Task: estimate the PET-OMAD-S (machine-learned potential) result for GaCsBr₄ (001) (Pnma, #62) (10.0 Å film).
Answer: surface energy σ 0.0 J/m²

Q: What does PBEsol give for the (100) surface of Mg3Ru (I4/mmm) (10.2 Å film) (remark: doubtful: the cell's symmetry or starting geometry may have kept it from a lower structure)?
A: The surface energy σ is 1.2 J/m².